formula & symmetry & functional & linear thermal expansion coefficient αc at room temperature calculated with a machine learning interatomic potential [×10⁻⁶ K⁻¹] & lab value \\
\hline
cubic C12A7:e- (Ca6Al7O16) & I-43d, No. 220 & a learned potential, quasi-harmonic to first order, on a structure that the potential relaxed and DFT didn't & 5.0 & - \\
rhombohedral Cr3Tc2C4 & R3m, No. 160 & a learned potential, quasi-harmonic to first order, on a structure that the potential relaxed and DFT didn't & 4.4 & - \\
cubic Cs2SrPdF6 & Fm-3m, No. 225 & a learned potential, quasi-harmonic to first order, on a structure that the potential relaxed and DFT didn't & 12.4 & - \\
cubic Y8CP6 & Fm-3m, No. 225 & a learned potential, quasi-harmonic to first order, on a structure that the potential relaxed and DFT didn't & 7.7 & - \\
orthorhombic Mo2RuAl4B2 & Pmmn, No. 59 & a learned potential, quasi-harmonic to first order, on a structure that the potential relaxed and DFT didn't & 9.3 & - \\
Th2S3-type Ti2O3 & Pnma & a learned potential, quasi-harmonic to first order, on a structure that the potential relaxed and DFT didn't & 5.1 & Ti2O3 (R-3c): linear thermal expansion coefficient 26 10⁻⁶/K (along c, 283 to 333 K) \\
orthorhombic Fe2Co7Al2B8 & Immm, No. 71 & a learned potential, quasi-harmonic to first order, on a structure that the potential relaxed and DFT didn't & 5.3 & - \\
La4PdGa6Al6 & Im-3m & a learned potential, quasi-harmonic to first order, on a structure that the potential relaxed and DFT didn't & 13.5 & - \\
hexagonal Ba2SrCr2MoO9 & P6_3/mmc, No. 194 & a learned potential, quasi-harmonic to first order, on a structure that the potential relaxed and DFT didn't & 8.6 & - \\
CaMgNi4 & F-43m & a learned potential, quasi-harmonic to first order, on a structure that the potential relaxed and DFT didn't & 13.5 & - \\
tetragonal phosphoryl nitride (PON) & P4_1, No. 76 & a learned potential, quasi-harmonic to first order, on a structure that the potential relaxed and DFT didn't & 8.7 & - \\
orthorhombic osmium disilicide (OsSi2) & Cmce, No. 64 & a learned potential, quasi-harmonic to first order, on a structure that the potential relaxed and DFT didn't & 5.6 & - \\
cubic Mg6Ni16As7 & Fm-3m, No. 225 & a learned potential, quasi-harmonic to first order, on a structure that the potential relaxed and DFT didn't & 14.8 & - \\
cubic Y8SiP6 & Fm-3m, No. 225 & a learned potential, quasi-harmonic to first order, on a structure that the potential relaxed and DFT didn't & 8.3 & - \\
hexagonal nickel bismuthide (NiBi) & P6_3/mmc, No. 194 & a learned potential, quasi-harmonic to first order, on a structure that the potential relaxed and DFT didn't & 15.8 & - \\
cubic Sc3Co4Cu & Im-3m, No. 229 & a learned potential, quasi-harmonic to first order, on a structure that the potential relaxed and DFT didn't & 12.7 & - \\
cubic MgNi2In & Fm-3m, No. 225 & a learned potential, quasi-harmonic to first order, on a structure that the potential relaxed and DFT didn't & 15.3 & - \\
Li5Zn2Ni3In5O15 & Imm2 & a learned potential, quasi-harmonic to first order, on a structure that the potential relaxed and DFT didn't & 11.3 & - \\
tetragonal TiTa4Al3 & I4/mcm, No. 140 & a learned potential, quasi-harmonic to first order, on a structure that the potential relaxed and DFT didn't & 9.6 & - \\
cubic Ba4Re6O19 & I23, No. 197 & a learned potential, quasi-harmonic to first order, on a structure that the potential relaxed and DFT didn't & 5.6 & - \\